Calculated properties

Within revTPSS, tetragonal Mg2Y3 (#123) (at 4.5 GPa) is found to have a reflectance at 589 nm of 55.04 %, a refractive index at 589 nm of 2.832, an extinction coefficient at 589 nm of 3.242 and an extinction coefficient at 193 nm of 1.772. Within PBEsol, orthorhombic ordered BaRu2As1.5P0.5 (#38) is found to have a lowest optical phonon at the zone centre (negative if imaginary) of 79.03 cm⁻¹.